Calculated properties

At the GGA-PBE level, In2Ga2AlN5 (I-4m2) shows an energy relative to the Imm2 ordering of 2.455 meV/atom.